Computed values

* Si8B12P (space group P-1, triclinic), non-spin-polarized: r2SCAN heat of formation -0.1 eV atom⁻¹
* NbWO4 (space group P21): HSE06 calculated direct band gap 1.01 eV
* ThTe2 (space group P4/n, tetragonal): r2SCAN+rVV10 ρ 8.05 g/cm³, energy above the lowest-energy combination of other phases -44 meV atom⁻¹, cohesive energy E_c 5.17 eV atom⁻¹
* PdMn3 (space group Pmmn, orthorhombic): r2SCAN maximum magnetic moment on an individual atom 3.95 μ_B, magnetization 0.00 T, abs(P(E_F)) 0.00 %, ferromagnetic stabilization energy relative to the lowest competing magnetic order -219 meV per magnetic atom
* AlMn6Ge (space group P4/mmm, tetragonal): r2SCAN with spin-orbit coupling in second variation r2SCAN m_orb at the site with the largest local moment 0.010 μ_B
* ScIn5S4 (space group P63/mmc): r2SCAN+rVV10 heat of formation -0.8 eV atom⁻¹
* Al3CuMn2 (space group C2/m, monoclinic): r2SCAN total magnetic moment per atom 0.0 Bohr magnetons per atom
* RhFe2 (space group Pmma, orthorhombic): r2SCAN+DMFT at 600 K with a fixed double counting percentage of magnetic-ion-derived states at the poorer edge of the DMFT gap E_g, reported as 0 if E_g is zero or set by a wide band 0.00 %, mean persistent Fe moment (DMFT) 2.41 μ_B